Q: What does vdW-DF-cx give for Sn2Ir [Fm-3m]?
A: The electronic density of states near the Fermi level (within about 0.2 eV) is 0.451 states/eV per atom and the average Fermi velocity is 7.444 10⁵ m/s.